Crystal & Space group & Method & Theoretical band gap [eV] \\
\hline
boron monoselenide (BSe) & No. 194 & hybrid DFT (HSE06) & 0.00 \\
BaCuZn2 & R-3m & DFT-PBEsol & 0.00 \\
Si$_{2}$CSn & No. 42 & WC & 0.00 \\
Al$_{3}$Ir$_{2}$Lu & No. 191 & HSEsol & 0.00 \\